| formula | space group | system | method | result |
|---|---|---|---|---|
| BaHg2 | P6/mmm | - | r²SCAN | average Bader volume of Ba 29.0 Å3; average Bader volume of Hg 33.9 Å3 |
| Sr<sub>2</sub>NpHfO<sub>6</sub> | C2/m | Np-237 Moessbauer spectrometry | r²SCAN | δ<sub>IS</sub> (Np, rel. to NpAl<sub>2</sub>) -11 mm/s |
| SrAu4Zn2 | I4/mmm | - | r²SCAN | average interband contribution to Im(ε) in the 800–2500 nm range 30 |
| BaUZrS<sub>6</sub> | P-31c | - | r2SCAN+rVV10 | average Bader volume of Ba 28.2 Å3; average Bader volume of U 17.4 Å3; average Bader volume of Zr 12.5 Å3; average Bader volume of S 32.3 Å3 |
| Cs2Ag2PaTe4 | C2/m | - | r2SCAN+rVV10 | electron effective mass 5.50 m_0 |
| Sc2Fe2Ga2C | C2/m | - | r²SCAN | elastic stiffness C11 205 GPa; elastic stiffness C12 76.0 GPa; elastic stiffness C13 52.0 GPa; elastic stiffness C22 170 GPa; elastic stiffness C23 95.9 GPa; elastic stiffness C33 165 GPa |
| ZrNiIn<sub>2</sub> | Cmcm | - | r²SCAN | average partial charge on zirconium by Bader partitioning 1.39 e; average partial charge on nickel by Bader partitioning -0.87 e; average partial charge on indium by Bader partitioning -0.26 e |
| Rb<sub>2</sub>ReBr<sub>4</sub>F<sub>2</sub> | C2/m | - | r2SCAN+rVV10 | Re quadrupolar coupling magnitude 1129 MHz; highest Re NQR frequency 339 MHz; zz component of the Br electric-field-gradient tensor in its principal axis system 30.5 ×10²¹ V/m²; (V<sub>xx</sub> − V<sub>yy</sub>)/V<sub>zz</sub> at the Br site 0.03; Br quadrupolar coupling magnitude 228 MHz; highest Br NQR frequency 114 MHz |